First-principles data

Al(111) bearing 0.9 terrace F per nm², etch step *AlF + *F → AlF2(g) (the Al is an adatom, and takes F from the terrace), 1.10 nm² surface cell; transition-state theory on rev-vdW-DF2//r²SCAN+rVV10 (remark: not checked against measurements; the products lie above the transition state; the saddle may be that of another motion); log k (k in s⁻¹) for barrier crossing from the initial state at 25 °C: 11.7; log k (k in s⁻¹) for barrier crossing from the initial state at 250 °C: 11.9; log k (k in s⁻¹) for barrier crossing from the initial state at 600 °C: 12.1
Si(111) with a single hydrogen atom chemisorbed on each first-layer silicon atom, etch step (*Si)GeI3 → *SiI + GeI2(g) (GeI2 leaving), 1.15 nm² surface cell; transition-state theory on rev-vdW-DF2//r²SCAN+rVV10 (remark: r2SCAN+rVV10 missed its lab check on barriers); lg(k/s⁻¹) for surmounting the energy barrier at 25 °C: -0.6; lg(k/s⁻¹) for surmounting the energy barrier at 250 °C: 5.1; lg(k/s⁻¹) for surmounting the energy barrier at 600 °C: 8.2
amorphous SiO2 with a surface OH density of 4.1 nm⁻², reaction O-H* + WF6 → O-WF5* + HF (first ligand exchange), 1.45 nm² supercell; transition-state theory on r²SCAN+rVV10 (remark: this method missed its lab check on barriers; one patch of a glass that a learned potential made; the products lie above the transition state); log10 k for the surface reaction of the adsorbed reactant (k in s⁻¹, 300 °C): 7.0; log10 k for the surface reaction of the adsorbed reactant (k in s⁻¹, 400 °C): 7.7
α-AlF3(01-12) carrying one AlF3 adspecies, ligand transfer F* + Al(CH3)3 → CH3* + AlF(CH3)2, which hands CH3 to the added Al atom (originally bonded to 5 F), 1.92 nm² surface cell; transition-state theory on r²SCAN+rVV10 (remark: this method missed its lab check on barriers; a higher saddle may lie on the way; much of the barrier may be the way back from a partly reacted state; the barrier may be largely the molecule's release from another site; the products lie above the transition state); log10 k (k in s⁻¹) at 150 °C, starting from the adsorbed state: -3.5; log10 k (k in s⁻¹) at 250 °C, starting from the adsorbed state: -0.1; log10 k (k in s⁻¹) at 350 °C, starting from the adsorbed state: 2.2
Ru(0001) bearing 4.0 terrace Cl per nm², etch step *RuO3 + *Cl → RuO3Cl(g) (the Ru is an adatom, and takes Cl from the terrace), 1.01 nm² surface cell; transition-state theory on RPBE//r²SCAN+rVV10 (remark: not checked against measurements; a higher saddle may lie on the way; a lower path may exist; a structure isn't fully relaxed; the products lie above the transition state); decimal logarithm of the rate constant for surmounting the barrier (s⁻¹) at T = 25 °C: -1.2; decimal logarithm of the rate constant for surmounting the barrier (s⁻¹) at T = 250 °C: 5.2; decimal logarithm of the rate constant for surmounting the barrier (s⁻¹) at T = 600 °C: 8.6
Cu(111) bearing 1.1 terrace F per nm², etch step *Cu + *F → CuF(g) (the Cu is an adatom, and takes F from the terrace), 0.88 nm² surface cell; transition-state theory on rev-vdW-DF2//r²SCAN+rVV10 (remark: not checked against measurements; the products lie above the transition state); decimal logarithm of the rate constant for surmounting the barrier (s⁻¹) at T = 25 °C: 10.7; decimal logarithm of the rate constant for surmounting the barrier (s⁻¹) at T = 250 °C: 11.6; decimal logarithm of the rate constant for surmounting the barrier (s⁻¹) at T = 600 °C: 12.1
Si0.5Ge0.5(100)-(2×1) with one H per dimer atom, etch step (*Ge)(*GeH)(*Si)SiH + HF(g) + H2O(g) → (*Ge)(*GeH)(*Si)SiF + H2(g) + H2O(g) (HF replacing H, with H2O as the proton's relay), 1.22 nm² cell, Si site starting with bonds of 1.49 Å to H, 2.36 Å to another Si, and 2.40 and 2.45 Å to Ge; transition-state theory on rev-vdW-DF2//r²SCAN+rVV10 (remark: r2SCAN+rVV10 missed its lab check on barriers; one random arrangement of the alloy); log10 k (k in s⁻¹) at 25 °C, starting from the adsorbed state: -2.4; log10 k (k in s⁻¹) at 250 °C, starting from the adsorbed state: 3.7; log10 k (k in s⁻¹) at 600 °C, starting from the adsorbed state: 6.9
HfF4 surface with (-111) orientation, ligand transfer F* + Hhfac → hfac* + HF, which hands hfac to a top Hf atom (originally bonded to 6 F), 1.78 nm² surface cell; transition-state theory on HSE06-D3(BJ)//r²SCAN+rVV10 (remark: r2SCAN+rVV10 missed its lab check on barriers); log10 k (k in s⁻¹) at 150 °C, starting from the adsorbed state: 4.8; log10 k (k in s⁻¹) at 250 °C, starting from the adsorbed state: 6.3; log10 k (k in s⁻¹) at 350 °C, starting from the adsorbed state: 7.2